DFT results

We ran r2SCAN on Sc$_{6}$WBi$_{2}$ (P-62m, hexagonal) and found that its C$_{11}$ is 127 GPa, its C$_{12}$ is 46.6 GPa, its C$_{13}$ is 44.9 GPa, its C$_{33}$ is 108 GPa and its C$_{44}$ is 53.9 GPa. We ran r2SCAN on TiCu4 (Pnma) and found that its Bader volume averaged over Ti sites is 9.7 Å³ and its Bader volume averaged over Cu sites is 13.0 Å³. We ran r2SCAN on Sr2YBiO6 (Pn-3) and found that its mean atoms-in-molecules (AIM) charge on Sr is 1.64 e, its mean atoms-in-molecules (AIM) charge on Y is 2.21 e, its mean atoms-in-molecules (AIM) charge on Bi is 2.62 e and its mean atoms-in-molecules (AIM) charge on O is -1.35 e. When HfNiPdPt (Pmmm, orthorhombic) is calculated with r2SCAN, the 5d orbital population per Hf atom (occupied states) is 2.9, the barycentre of the filled part of the Hf 5d band referenced to the Fermi energy is -4.30 eV, the 3d orbital population per Ni atom (occupied states) is 8.9, the barycentre of the filled part of the Ni 3d band referenced to the Fermi energy is -2.31 eV, the 4d orbital population per Pd atom (occupied states) is 9.2 and the barycentre of the filled part of the Pd 4d band referenced to the Fermi energy is -4.51 eV. We ran r2SCAN on LaMgTl (P-62m) and found that its 5d orbital population per La atom (occupied states) is 2.2, its barycentre of the filled part of the La 5d band referenced to the Fermi energy is -1.78 eV, its 4f orbital population per La atom (occupied states) is 0.1, its barycentre of the filled part of the La 4f band referenced to the Fermi energy is -1.12 eV, its 6s orbital population per Tl atom (occupied states) is 1.4 and its barycentre of the filled part of the Tl 6s band referenced to the Fermi energy is -7.01 eV. We ran r2SCAN shifted to the HSE06 gap on Tl$_{5}$NpO$_{6}$ (C2/m, monoclinic) and found that its RI at 589 nm (vibration direction 5° from a) is 2.54, its b-axis refractive index at 589 nm is 2.61 and its n(589 nm) nearly ⊥ ab is 2.64. When K$_{3}$FeAs$_{2}$O$_{6}$ (P-3m1, trigonal) is calculated with r2SCAN+U, the energy above hull (E$_{hull}$) is 32 meV/atom and the crystal density is 3.71 g/cm³. We ran r2SCAN+rVV10 on Li$_{2}$ScPuTe$_{4}$ (P2/m, monoclinic) and found that its volume per atom is 27.8 A^3/atom.